Simulation summary

compound  space group  functional  result
211 MAX phase Ti2AlC  -  hybrid DFT (HSE06)  heat of formation -0.85 eV atom⁻¹
Al3BP4  R3m  optB88-vdW  mean atomic volume 18.6 Å3/atom